Calculated properties

## Ir5Al4Ge [P4/mmm], +2% uniaxial strain along [110]
r2SCAN results
minimum optical phonon frequency ω<sub>min</sub> at the Γ point (imaginary modes negative): 16.18 cm-1

## C1 Hf2 Zr1 [C2/m]
HSE06 results
DOS within ~0.4 eV of E<sub>F</sub>: 0.635 states/eV per atom
maximum zone-centre phonon frequency ω<sub>max</sub> of the modelled cell: 604.4 cm-1
ΔH<sub>mix</sub> relative to Zr<sub>3</sub>C (Immm) and Hf<sub>3</sub>C (Immm): 14.66 meV per atom